Calculated properties

Ag<sub>4</sub>Cu<sub>5</sub> (space group I4/mmm) by MACE-MPA-0 (machine-learned potential) => lowest zone-center optical phonon frequency (negative if imaginary) 49.42 1/cm
PbCd<sub>4</sub>Se<sub>5</sub> (space group Imm2) by DFT-LDA (remark: doubtful: it includes the strain energy of another functional's geometry) => ΔE<sub>f</sub> -0.44 eV atom⁻¹
AgAl<sub>2</sub>S<sub>4</sub> (space group P-42m), (001) biaxial strain, ε = +0.5% by DFT (PBEsol) => calculated bandgap energy 0.00 eV
MgAl<sub>2</sub>Se<sub>4</sub> (space group Ima2), atomic ordering with C2 symmetry by DFT-LDA => calculated bandgap energy 1.42 eV